First-principles data

the reaction H2O2 + GeF3(SiH3) → H2O + GeF3(OSiH3) in aqueous solution (undissociated molecules at 1 mol/L in pure water, no explicit solvent) was studied in ωB97M-V/C-PCM//B3LYP-D4 (remark: checked against only a few measurements), where its free-energy change ΔG from reactants to products at 25 °C equals -401.5 kJ/mol.
AlI adsorbed on the (110) facet of Al3Ti with Al as the terminating layer was studied in rev-vdW-DF2 (remark: this method missed its lab check on binding energies), where its G_ads (harmonic), 10 Pa, 200 °C equals -0.98 eV, its G_ads (harmonic), 10 Pa, 300 °C equals -0.73 eV and its G_ads (harmonic), 10 Pa, 400 °C equals -0.49 eV.